{"compound": "gas-phase dissociation Hguan → (CH3)2CHNHC(N(CH3)2)NC(CH3)2 + H", "system": "parent molecule: N,N'-diisopropyl-N'',N''-dimethylguanidine", "method": "PBE0-D3(BJ)//ωB97X-D3(BJ)", "remark": "not checked against measurements", "0 K bond dissociation energy [eV]": 3.52}
{"compound": "cleavage of the SO₂(OH)–OH bond in gas-phase H₂SO₄", "system": "parent molecule: sulfuric acid", "method": "B2GP-PLYP-D3(BJ)//ωB97X-D3(BJ)", "remark": "not checked against measurements", "0 K bond dissociation energy [eV]": 3.75}
{"compound": "unimolecular decomposition of SOF₄(g) to SF₄(g) and O(g)", "method": "ωB97M-V//ωB97X-D3(BJ)", "remark": "not checked against measurements", "0 K bond dissociation energy [eV]": 3.59}
{"compound": "the gas-phase dissociation MoClBr4 → MoBr4 + Cl", "method": "r2SCAN-D4//ωB97X-D3(BJ)", "remark": "not checked against measurements", "0 K bond dissociation energy [eV]": 2.00}
{"compound": "gas-phase dissociation SiH3CH2SiH2Me → CH3SiH2CH2SiH2 + H", "system": "parent molecule: 1,3-disilabutane", "method": "PBE0-D3(BJ)//ωB97X-D3(BJ)", "remark": "not checked against measurements", "0 K bond dissociation energy [eV]": 3.68}
{"compound": "the gas-phase dissociation PGMEA → CH3OCH2C(CH3)OC(O)CH3 + H", "system": "parent molecule: 1-methoxy-2-propyl acetate", "method": "B2GP-PLYP-D3(BJ)//ωB97X-D3(BJ)", "remark": "not checked against measurements", "0 K bond dissociation energy [eV]": 4.11}
{"compound": "unimolecular decomposition of RuF₂Cl₂(g) to RuF₂Cl(g) and Cl(g)", "method": "B2GP-PLYP-D3(BJ)//ωB97X-D3(BJ)", "remark": "not checked against measurements; a ground state's spin is unsure", "0 K bond dissociation energy [eV]": 2.18}
{"compound": "gas-phase dissociation Hf(EtCp)(NMe2)2 → Hf(EtCp)(NMe2) + NMe2", "method": "B2GP-PLYP-D3(BJ)//ωB97X-D3(BJ)", "remark": "not checked against measurements", "0 K bond dissociation energy [eV]": 4.12}
{"compound": "gas-phase dissociation AlMe(NHtBu) → AlMe + NHtBu", "method": "PBE0-D3(BJ)//ωB97X-D3(BJ)", "remark": "not checked against measurements", "0 K bond dissociation energy [eV]": 2.75}
{"compound": "cleavage of the InO–OH bond in gas-phase InO(OH)", "method": "B2GP-PLYP-D3(BJ)//ωB97X-D3(BJ)", "remark": "not checked against measurements", "0 K bond dissociation energy [eV]": 3.09}
{"compound": "gas-phase dissociation InEt(hmds) → InEt + hmds", "system": "hmds: bis(trimethylsilyl)amido", "method": "B2GP-PLYP-D3(BJ)//ωB97X-D3(BJ)", "remark": "not checked against measurements", "0 K bond dissociation energy [eV]": 2.22}
{"compound": "unimolecular decomposition of HfF₂(g) to HfF(g) and F(g)", "method": "ωB97M-V//ωB97X-D3(BJ)", "remark": "not checked against measurements; the spin-orbit correction may lower a closed shell slightly too much", "0 K bond dissociation energy [eV]": 6.71}